Computed values

compound	symmetry	functional	Co orbital moment for magnetization along the b axis [Bohr magnetons]	Ir orbital moment for magnetization along the b axis [Bohr magnetons]	m<sub>orb</sub>(Co) for M ∥ c [Bohr magnetons]	m<sub>orb</sub>(Ir) for M ∥ c [Bohr magnetons]
Fe14CoIr	Cmmm	r2SCAN+SOC	0.070	0.052	0.071	0.053